With PET-MAD-S 1.6 (machine-learned potential), we obtain for Y2ScN3 (P-3m1) a ΔH_f of -2.03 eV/atom.
Calculations on Sc2MnNi3 (P63/mmc) with r²SCAN (remark: doubtful) yield a ΔH_f of -0.45 eV/atom.
Calculations on Pt3Pd2Zn4 (P-3m1) with r2SCAN+D3(BJ)-ATM yield a ΔH_f of -0.53 eV/atom.
Calculations on Co2Ni2PdPt5Cu6 (P1) with PET-OMat-S (machine-learned potential) yield a ΔH_f of -0.01 eV/atom.
With rMS-RPBEl, we obtain for LiCu2Si (Fm-3m) (remark: doubtful: it includes the strain energy of another functional's geometry) a ΔH_f of -0.19 eV/atom.
With MS1, we obtain for LiAgMn2TiSe6 (P312) (remark: doubtful: it includes the strain energy of another functional's geometry) a ΔH_f of -0.76 eV/atom.
With PET-MAD-S 1.6 (machine-learned potential), we obtain for PdGeSe4 (P2/m) (remark: doubtful: it includes the strain energy of another functional's geometry) a ΔH_f of -0.21 eV/atom.
With rVV10, we obtain for BaTeSe2 (C2/c) (remark: doubtful: it includes the strain energy of another functional's geometry) a ΔH_f of -1.00 eV/atom.
With rVV10, we obtain for a sheet of Sc4C2F3 (P-3m1) (1 layer) a ΔH_f of -2.17 eV/atom.
With GGA-PBEsol, we obtain for CdHg2Te3 (Cc) a ΔH_f of -0.22 eV/atom.
With GGA-PBEsol, we obtain for NiAg2Cu4 (I4mm) a ΔH_f of 0.06 eV/atom.
Calculations on Ta2NbWRu2 (Cmmm) with r2SCAN+rVV10 (remark: doubtful: it includes the strain energy of another functional's geometry) yield a ΔH_f of -0.30 eV/atom.
With MACE-MPA-0 (machine-learned potential), we obtain for Nb2Ni7 (C2/m) a ΔH_f of -0.24 eV/atom.
With PET-MAD-S 1.6 (machine-learned potential), we obtain for Ba2Ca7Se3Te6 (Cm) a ΔH_f of -2.06 eV/atom.
Calculations on Pt8Ag (I4/mmm) with r²SCAN yield a ΔH_f of 0.04 eV/atom.
Calculations on ordered NbRhAs0.25P0.75 (Pm) with optB86b-vdW (remark: doubtful: it includes the strain energy of another functional's geometry) yield a ΔH_f of -0.81 eV/atom.